DFT results

With PBEsol, we obtain for Mn3Fe3PtCo in P4mm, no. 99 (remark: doubtful) an average DOS within approximately ±0.2 eV of the Fermi level of 1.191 states/eV per atom, a spin polarization near the Fermi level of 5.59 % and a largest local magnetic moment (spin contribution) of 1.850 Bohr magnetons.

Calculations on AgC6F5 (pentafluorophenylsilver) in Cmcm, no. 63 with HSE06+D3 yield a theoretical band gap of 4.13 eV.

Calculations on Mg2V2O7 in P-1 (+3% biaxial strain in the (001) plane) with HSE06 (remark: doubtful) yield an electron effective mass of 5.38 m_0.

Calculations on Mg4As2N in I4/mmm, no. 139 with PBEsol yield a minimum optical phonon frequency ω_min at the Γ point (imaginary modes negative) of 101.6 1/cm.

With HSE06, we obtain for SrNiSb2O6 in R3 (on the lattice of SrPdSb2O6) a theoretical band gap of 1.79 eV.

Calculations on Y3CoZn2 in P4/mmm, no. 123 with MACE-MPA-0 (machine-learned potential) yield a polycrystalline shear modulus in the Voigt-Reuss-Hill approximation of 34.53 GPa, a Young's modulus E in the Hill approximation of 88.57 GPa, an elastic tensor component C11 of 115.0 GPa, an elastic tensor component C12 of 44.35 GPa, an elastic tensor component C13 of 47.87 GPa and an elastic tensor component C33 of 101.8 GPa.

Calculations on C12H10Cl2ZnN2O4 in P-1, no. 2 (ε_[100] = +3%, uniaxial) with r2SCAN+D3(BJ) (remark: doubtful) yield a directionally averaged hole effective mass (harmonic mean) of 1.895 m_0.

With MACE-MPA-0 (machine-learned potential), we obtain for Mn3Fe3PdNi in Cmme a polycrystalline shear modulus in the Voigt-Reuss-Hill approximation of 46.40 GPa, a Young's modulus E in the Hill approximation of 125.2 GPa, a frequency of the highest optical mode at Γ in the computed cell of 267.6 1/cm, a relative energy E_rel (reference: C2/m ordering) of -13.31 meV per atom, a polycrystalline Poisson's ratio ν (Hill average) of 0.348 and a longitudinal sound velocity vl (polycrystalline) of 4.966 km/s.

Calculations on FePd3Ni4 in I4/mmm, no. 139 with PBEsol yield a bulk modulus B of 212 GPa.

Calculations on Se2Br in C2/m with SevenNet-l3i5+D3(BJ) (machine-learned potential) (remark: doubtful: it relaxed to a cell whose proportions differ from the given one's by over 8%) yield a bulk modulus B of 29 GPa.

With r2SCAN+D3(BJ), we obtain for beta-indium monoselenide (+2% strain along the [0001] axis, no transverse cell relaxation) a total energy per atom referenced to zero strain of 1.081 meV per atom and an axial stress under uniaxial loading (tensile positive) of 0.539 GPa.

Calculations on Sr2SI2 in P-3m1, no. 164 with rev-vdW-DF2 yield an atomic volume of 36.7 Å³/atom.